DFT results

When Rb3RhO4 [#139] (on the lattice of Cs3RhO4) is calculated with DFT-r2SCAN, the mean distance to the nearest neighbour is 2.324 Å and the mean distance from the Rb site to its first shell of neighbours is 3.111 Å. We ran PET-OMAD-S (machine-learned potential) on SrCu4Sb4 [#87] (remark: without LO-TO splitting) and found that its highest zone-center phonon is 229 cm⁻¹. When C24H16 [P21] is calculated with r2SCAN+D3(BJ) (remark: doubtful: the cell isn't fully relaxed), the electron effective mass is 3.73 electron masses. We ran rev-vdW-DF2 on NaCaTlSi [F-43m] and found that its shear modulus (Hill average) is 22.71 GPa, its Young's modulus (Hill average) is 56.38 GPa, its elastic constant C11 is 66.08 GPa, its elastic constant C12 is 21.40 GPa, its elastic constant C44 is 22.97 GPa and its Poisson's ratio (Hill average) is 0.241. We ran PET-OMat-S (machine-learned potential) on SrBiFeZrO6 [R3] (remark: not the ground state) and found that its bulk modulus is 118 GPa. We ran DFT-HSE06 on CaPdSe2O6 [#15] and found that its volume is 15 Å³ per atom. We ran N12 on ordered AlAs0.75Sb0.25 [#160] and found that its electron effective mass is 0.33 electron masses. When Rb3TaS4 [#217] (on the lattice of Rb3TaSe4) is calculated with DFT-HSE06, the electron effective mass is 0.87 electron masses. We ran WC on WCo2Pt [#139] (at 5 GPa) and found that its density of states within about 0.4 eV of the Fermi level is 1.047 states/eV per atom and its largest spin moment on one atom is 0.737 μB. We ran rMS-RPBEl on LuRuZn4 [#216] and found that its formation energy is -0.3 eV per atom. We ran SCAN on LiZr3O6 [#8] (remark: doubtful: it includes the strain energy of another functional's geometry) and found that its formation energy is -3.4 eV per atom. When Mg2NiAl [#194] (-1.5% uniaxial strain along [1-100]) is calculated with DFT-PBEsol, the volume is 16 Å³ per atom. We ran PET-OMat-S (machine-learned potential) on UO3 [#191] and found that its bulk modulus is 206 GPa. When rhombohedral Bi2Te3 [#166] (+2.4% uniaxial strain along [0001]) is calculated with HSE06+D3, the theoretical smallest direct gap is 0.993 eV, the hole mass (harmonic mean over directions) is 0.263 m_e, the energy relative to the unstrained cell is 1.422 meV/atom and the uniaxial stress, positive in tension is 0.488 GPa. Experiment gives unstrained Bi2Te3 (R-3m) a smallest direct gap of 0.18 eV and a hole mass of 0.2 m_e (300 K). When MnGa2Al6 [#189] (-2% uniaxial strain along [0001]) is calculated with r2SCAN+rVV10, the volume is 15 Å³ per atom. We ran B1WC on TeSeO4 [#5] (remark: doubtful: it includes the strain energy of another functional's geometry) and found that its energy relative to the Pmmn order is -5.063 meV/atom. When C11H20P2O3 [#1] is calculated with DD-r2SCANH, the theoretical smallest direct gap is 6.426 eV. When C18H10Cl2O2Se2 [#2] (at 2 GPa) is calculated with SCAN+rVV10, the theoretical smallest direct gap is 1.184 eV. When MgCdHg4S6 [#8] (-1.6% uniaxial strain along [100]) is calculated with DFT-r2SCAN, the electron effective mass is 0.10 electron masses. When HgN6 [#14] is calculated with r2SCAN+D3(BJ) (remark: doubtful: it includes the strain energy of another functional's geometry), the formation energy is 0.7 eV per atom. Experiment gives HgN6 (Pca21) a formation enthalpy of 133 kcal/mol (single crystal, 298 K). We ran DFT-HSE06 on Sr2ZrTaO6 [#225] (on the lattice of Ba2ZrTaO6) and found that its density of states within about 0.2 eV of the Fermi level is 0.185 states/eV per atom, its shear modulus (Hill average) is 76.26 GPa, its Young's modulus (Hill average) is 196.1 GPa, its elastic constant C11 is 309.8 GPa, its elastic constant C12 is 74.10 GPa and its elastic constant C44 is 56.59 GPa. We ran DFT-HSE06 on Cs4CdSc2Cl12 [#166] (+3.38% shear strain between [11-20] and [1-100]) and found that its theoretical band gap is 5.0 eV. We ran DFT-r2SCAN on Au [#225] (-0.75% biaxial strain in the (111) plane) (remark: doubtful) and found that its energy relative to the unstrained cell is -0.188 meV/atom. We ran DFT-PBEsol on Y2SSe2 [#12] (remark: doubtful) and found that its electron effective mass is 0.37 electron masses. We ran DFT-r2SCAN on rock-salt InTe (-2% uniaxial strain along [110]) and found that its density is 6.699 g/cm³, its mean distance to the nearest neighbour is 3.096 Å, its shortest distance from Te to its first shell of neighbours is 3.096 Å, its longest distance from Te to its first shell of neighbours is 3.136 Å and its mean transverse strain is 0.679 %. In the lab, unstrained InTe (I4/mcm) shows a density of 6.29 g/cm³ (298 K). We ran M05-2X on Cd3Zn3Se5Te [#156] (+0.8% biaxial strain in the (0001) plane) and found that its theoretical band gap is 3.8 eV. We ran DFT-r2SCAN on RuAuNi4Si6 [Pmm2] and found that its bulk modulus is 177 GPa. We ran OFR2 on C6H8N2O2 [P21/c] (at 4 GPa) and found that its electron effective mass is 2.23 electron masses. When NbNi7 [#187] is calculated with PET-OMat-S (machine-learned potential), the bulk modulus is 203 GPa. When In2Al3AsBi4 [R3m] (on the lattice of In2Al3AsSb4) is calculated with DFT-r2SCAN, the bulk modulus is 61 GPa. When La2Ru3CoZn4 [#115] is calculated with DFT-r2SCAN, the density is 8.148 g/cm³, the mean distance to the nearest neighbour is 2.597 Å, the lattice constant a is 4.468 Å, the lattice constant c is 9.205 Å and the mean distance from the Zn site to its 5 nearest neighbours is 2.475 Å. We ran HSE06+D3(BJ) on Zr3S4Te2 [#156] (at 3 GPa) and found that its density of states within about 0.2 eV of the Fermi level is 0.140 states/eV per atom.